Simulation summary

With r2SCAN on r2SCAN+rVV10 geometries, we obtain for 180° domain wall on (010) in ferroelectric orthorhombic Pca2_1 Hf$_{0.5}$Zr$_{0.5}$O$_{2}$ with Gd substituted for Hf at the wall (tetragonal distortion in antiphase across a Pbca-like boundary, polar layers not offset, cation planes alternating along the c axis, net charge -1, defect at nonpolar parent coordinates (0, 0, 0), 53 Å² of boundary per defect, boundary motion with O traversing the cation plane) (remark: not checked against measurements; uncorrected for its images' field, which can attract the wall) a migration barrier for the domain-wall step through the defect, easier direction of 0.859 eV, an energy barrier for the domain wall to step through the defect in the harder direction of 0.907 eV, a largest overall uphill energy for the domain wall to get past the defect, easier of the two directions of 0.859 eV and an overall activation energy for the domain wall to cross the defect, harder direction of 0.907 eV. With LDA on r2SCAN+rVV10 geometries, we obtain for Mg substituting for Al paired with O substituting for N at the 180° domain wall on (21$\bar{3}$0) in wurtzite AlN (array of kinks spaced 2.5 cells apart on an IDB*, wall moves as the kinks move, defect of charge 0 with its members at (0.333, 0.667, 0) and (0.333, 0.667, -0.5) of the non-polar parent cell, wall area 82 Å²/defect) (remark: not checked against measurements) a migration barrier for the domain-wall step through the defect, easier direction of 0.472 eV, an energy barrier for the domain wall to step through the defect in the harder direction of 0.764 eV, a largest overall uphill energy for the domain wall to get past the defect, easier of the two directions of 1.160 eV, an overall activation energy for the domain wall to cross the defect, harder direction of 1.557 eV and a pristine-wall migration barrier for the same area of wall of 0.976 eV. Calculations on tantalum substituting for aluminum at the 180-degree domain wall on (11$\bar{2}$0) in wurtzite AlN ((11-20) armchair IDB, defect in the +2 charge state, 107 Å² of wall per defect, wall constrained to stay flat while moving) with r2SCAN on r2SCAN+rVV10 geometries (remark: not checked against measurements; uncorrected for its images' field, which can attract the wall) yield a migration barrier for the domain-wall step through the defect, easier direction of 1.656 eV, an energy barrier for the domain wall to step through the defect in the harder direction of 1.656 eV, a largest overall uphill energy for the domain wall to get past the defect, easier of the two directions of 2.074 eV and an overall activation energy for the domain wall to cross the defect, harder direction of 2.074 eV. With HSE06 on r2SCAN+rVV10 geometries, we obtain for Hf in place of Al at the 180° domain wall on (10-10) in wurtzite AlN (the zigzag inversion boundary IDB*, at +4% biaxial strain across the polar axis, charge +1, one defect per 94 Å² of wall, wall moving held flat) (remark: not checked against measurements; uncorrected for its images' field, which can attract the wall) a migration barrier for the domain-wall step through the defect, easier direction of 1.708 eV, an energy barrier for the domain wall to step through the defect in the harder direction of 1.792 eV, a largest overall uphill energy for the domain wall to get past the defect, easier of the two directions of 2.097 eV and an overall activation energy for the domain wall to cross the defect, harder direction of 2.127 eV.